Calculations on Au1 Ni2 Pt1 (Pmmm, #47) with DFT (r2SCAN) yield an Au-site Vzz of 11.5 ×10²¹ V/m², an EFG asymmetry parameter η at the Au site of 0.89, an absolute value of the nuclear quadrupole coupling constant of gold of 152 MHz and a highest ν_NQR(Au) of 85.5 MHz. Calculations on Sr2MgSbAs (Cmc21) with HSE06 with spin–orbit coupling yield a thermoelectric power of the undoped crystal parallel to the a axis at 600 K of -418 μV K⁻¹, a thermopower S (undoped, b direction, 600 K) of -123 μV K⁻¹, a thermopower S (undoped, b direction, 900 K) of 4 μV K⁻¹ and a Seebeck coefficient along c at zero doping and T = 600 K of -495 μV K⁻¹. Calculations on Ag1 Co1 F6 K2 (C2/m, #12) with r2SCAN+U yield a magnetic moment per atom of 0.00 Bohr magnetons per atom. Calculations on IrAuZn2 (P4/mmm) with DFT (r2SCAN) yield an Ir-site Vzz of 8.59 ×10²¹ V/m², an EFG asymmetry parameter η at the Ir site of 0.00, an absolute value of the nuclear quadrupole coupling constant of iridium of 170 MHz, a highest ν_NQR(Ir) of 84.8 MHz, an Au-site Vzz of 31.0 ×10²¹ V/m² and an EFG asymmetry parameter η at the Au site of 0.00. Calculations on an aluminum antisite on the nitrogen site in Al1 N1 (Fm-3m, #225) with r2SCAN with HSE06 band edges (remark: further charges may be stable) yield a no-phonon line energy for electron trapping by the defect in charge state +2 of 3.08 eV, a lattice reorganization energy λ (e⁻ capture, initial q = +2) of 0.95 eV, an average phonon energy for electron capture in charge state +2 of 76 meV, a Huang–Rhys factor S (lower bound, electron capture, q = +2) of 12.5, a configuration-coordinate crossing-point barrier for electron capture by the +2 charge state of 1.20 eV and a vertical emission energy for radiative electron capture by the +2 state of 2.13 eV. Calculations on Mn3 Ni1 Ta2 (R-3m, #166) with r2SCAN with spin–orbit coupling yield an orbital moment of Ta with magnetisation in the [0.06 −0.06 1] direction of -0.006 Bohr magnetons, an orbital moment of Mn with magnetisation in the [0.06 −0.06 1] direction of -0.007 Bohr magnetons, an orbital moment of Ta with magnetisation in the [1 −1 −0.03] direction of 0.001 Bohr magnetons and an orbital moment of Mn with magnetisation in the [1 −1 −0.03] direction of 0.006 Bohr magnetons. With DFT (r2SCAN), we obtain for Ge1 Pt1 Sc1 (Pnma, #62) a Pt-site Vzz of 14.8 ×10²¹ V/m² and an EFG asymmetry parameter η at the Pt site of 0.06. With DFT (r2SCAN), we obtain for Ir1 La4 Sn2 (C2/m, #12) an Ir-site Vzz of 46.1 ×10²¹ V/m², an EFG asymmetry parameter η at the Ir site of 0.22, an absolute value of the nuclear quadrupole coupling constant of iridium of 910 MHz and a highest ν_NQR(Ir) of 459 MHz. With DFT (r2SCAN), we obtain for CaPdPtSi2 (I-4m2) a Pt-site Vzz of -3.59 ×10²¹ V/m², an EFG asymmetry parameter η at the Pt site of 0.00 and a Si-site Vzz of -0.61 ×10²¹ V/m². With DFT (r2SCAN), we obtain for gold-197 Mössbauer spectra of Au1 Ge3 Y3 (C2/m, #12) a quadrupole splitting (QS) at the Au site of 1.39 mm/s, an Au-site Vzz of 13.1 ×10²¹ V/m² and an EFG asymmetry parameter η at the Au site of 0.11. Calculations on nitrogen on the oxygen site in orthorhombic La2TiO5 (4c site (0.26, 0.25, 0.38), most favorable growth conditions for this defect) with r2SCAN with HSE06 band edges yield a defect formation energy at mid-gap of 1.35 eV. Calculations on the 197Au Mössbauer spectrum of CaAu2Ge (Cmcm) with DFT (r2SCAN) yield a quadrupole splitting (QS) at the Au site of -1.60 mm/s, an Au-site Vzz of -14.9 ×10²¹ V/m² and an EFG asymmetry parameter η at the Au site of 0.31. With PBE0, we obtain for alpha-Bi2Se3 an enthalpy of formation of -0.39 eV per atom. Measurements on it find a formation enthalpy of -140.2 kJ/mol, or -0.2906 eV/atom. Calculations on Cr1 P2 Rh1 Sr1 (I-4m2, #119) with r2SCAN with spin–orbit coupling yield a magnetic anisotropy constant K of -0.042 MJ/m³ and an anisotropy energy E_ani of -0.025 meV per magnetic atom. With r2SCAN+rVV10, we obtain for Cl8 Os1 Rb3 (P6_3mc, #186) an Os-site Vzz of -5.39 ×10²¹ V/m² and an EFG asymmetry parameter η at the Os site of 0.00. With r2SCAN with HSE06 band edges, we obtain for manganese on the hafnium site in Ba1 Hf2 O5 (C2/m, #12) (lattice site 4i, frac. coords [0.46, 0, 0.29]) (remark: further charges may be stable) a luminescence band width at 300 K for capture of an electron by the defect with charge 0 of 0.79 eV. Calculations on Ag2 S3 Te1 (Cc, #9) with DFT (r2SCAN) yield a r.m.s. amplitude of vibration of silver parallel to the a axis at 298 K of 0.188 Å, a b-axis RMS displacement of Ag at 298 K of 0.198 Å, an rms vibrational amplitude of silver in the c direction at 298 K of 0.204 Å, a r.m.s. amplitude of vibration of tellurium parallel to the a axis at 298 K of 0.133 Å, a b-axis RMS displacement of Te at 298 K of 0.118 Å and an rms vibrational amplitude of tellurium in the c direction at 298 K of 0.135 Å. With DFT (r2SCAN), we obtain for gold-197 Mössbauer spectra of Ag1 Au1 Ba1 In1 (R3m, #160) a quadrupole splitting (QS) at the Au site of 2.86 mm/s, an Au-site Vzz of 26.9 ×10²¹ V/m² and an EFG asymmetry parameter η at the Au site of 0.00. With r2SCAN with spin–orbit coupling, we obtain for Ba1 Mn1 Si1 (Cmcm, #63) a Mn orbital magnetic moment (spin quantization axis along b) of 0.005 Bohr magnetons and a manganese orbital moment m_orb for S ∥ c of 0.007 Bohr magnetons. With r2SCAN with spin–orbit coupling, we obtain for Y3Fe7Al2 (R-3m) a magnetic anisotropy constant K of -0.23 MJ/m³ and an anisotropy energy E_ani of -0.040 meV per magnetic atom. With r2SCAN with HSE06 band edges, we obtain for Cl on O's site in ScInO3 (R-3) a N_unpaired (q = -1) of 0.00. With r2SCAN+rVV10 with HSE06 band edges, we obtain for orthorhombic MgB4(101) on a rhombohedral GeTe(11-20) substrate (remark: this method missed its lab check) a valence-band offset (MgB4 minus GeTe) of 0.26 eV. Calculations on Al1 Ga1 Y4 (C2/c, #15) with DFT (r2SCAN) yield an absolute value of the nuclear quadrupole coupling constant of aluminum of 9.87 MHz and a highest ν_NQR(Al) of 2.80 MHz. With r2SCAN+rVV10, we obtain for Au1 Sn1 Te3 (P-1, #2) an Au-site Vzz of 22.8 ×10²¹ V/m², an EFG asymmetry parameter η at the Au site of 0.48, an absolute value of the nuclear quadrupole coupling constant of gold of 302 MHz and a highest ν_NQR(Au) of 157 MHz. With r2SCAN with HSE06 band edges, we obtain for a native nitrogen interstitial in beta-NaFeO2-type MgSnN2 (at the chemical potentials of the host's decomposition phases) (remark: further charges may be stable) a formation energy in the +3 charge state with the Fermi level at the valence band maximum of 1.22 eV. Calculations on Cu3 P2 Sr1 (C2/m, #12) with DFT (r2SCAN) yield a 35 component of the elastic stiffness tensor in Voigt notation of 12.8 GPa. Calculations on Au4 Pd1 Zn3 (I4/mmm, #139) with DFT (r2SCAN) yield an Au-site Vzz of -8.15 ×10²¹ V/m² and an EFG asymmetry parameter η at the Au site of 0.17. With DFT (r2SCAN), we obtain for La5AuSn2 (Pbam) an Au-site Vzz of -14.6 ×10²¹ V/m², an EFG asymmetry parameter η at the Au site of 0.22, an absolute value of the nuclear quadrupole coupling constant of gold of 193 MHz and a highest ν_NQR(Au) of 97.1 MHz. With r2SCAN+rVV10, we obtain for K2CeBiTe4 (P2/m) a mean Bader atomic volume of potassium of 22.6 Å3, a mean Bader atomic volume of cerium of 23.0 Å3, a mean Bader atomic volume of bismuth of 26.9 Å3 and a mean Bader atomic volume of tellurium of 50.4 Å3. Calculations on Ba3 Cd2 Sb4 (C2/m, #12) with r2SCAN with spin–orbit coupling (remark: The undoped crystal's own electrons and holes change the coefficient by 10 μV/K or more up to 10²⁰ per cm³ at 300 K, up to 10²⁰ at 600 K and up to 10²¹ at 900 K, and the second set's often at heavier doping and lower temperature too. Those values, of which some even have their sign reversed, hang on the overlap, and on giving electrons and holes the same relaxation time. r2SCAN can close a real gap. HSE06 gives these bands no gap) yield an intrinsic Seebeck coefficient at 300 K with DOS scattering of -20 μV K⁻¹. Calculations on Hf1 Mn1 Rh2 (P4/mmm, #123) with r2SCAN with spin–orbit coupling yield a manganese orbital moment m_orb for S ∥ c of 0.015 Bohr magnetons, a rhodium orbital moment m_orb for S ∥ c of 0.026 Bohr magnetons, a local orbital moment on Mn for spin quantisation along the a axis of 0.014 Bohr magnetons and a local orbital moment on Rh for spin quantisation along the a axis of 0.026 Bohr magnetons. With HSE06 with spin–orbit coupling, we obtain for Au1 Ba1 F1 Te1 (P4/nmm, #129) an intrinsic Seebeck coefficient at 600 K with DOS scattering of -674 μV K⁻¹.